Computed values

Calculations on PtZr2P in P2_1/m with DFT (r2SCAN) yield a N(EF) including spin-orbit coupling of 0.43 per eV per atom and a cohesive energy per atom with spin-orbit coupling (SOC) of 6.22 eV per atom.
With DFT (r2SCAN), we obtain for SnInPd2Ba in P4/nmm a N(EF) including spin-orbit coupling of 0.45 per eV per atom.
With DFT (r2SCAN), we obtain for Mn3WZr2 in R-3m a N(EF) including spin-orbit coupling of 0.59 per eV per atom and a cohesive energy per atom with spin-orbit coupling (SOC) of 4.82 eV per atom.
With DFT (r2SCAN), we obtain for SnAlHf4N2 in P-6m2 a N(EF) including spin-orbit coupling of 0.33 per eV per atom.